Ga3SbP2 in Imm2
functional: HSE06 hybrid DFT
total magnetic moment per atom: 0.00 μB per atom

CaCuI in P-3m1
functional: r2SCAN+rVV10
total magnetic moment per atom: 0.00 μB per atom

NaSn2Sb2 in R-3m
functional: DFT (PBEsol)
electron-phonon-coupling-weighted log-average phonon energy: 5.9 meV
London penetration depth λL in the clean limit: 84 nm
intrinsic coherence length ξ0: 84 nm
spread of SC gap Δ(k) over the FS: 26 %
electron–phonon coupling constant times mean square phonon energy: 81 meV²

NaPdH2 in P4/mmm
functional: PBEsol with the coupling to phonons
γ: 1.61 mJ/(mol K²)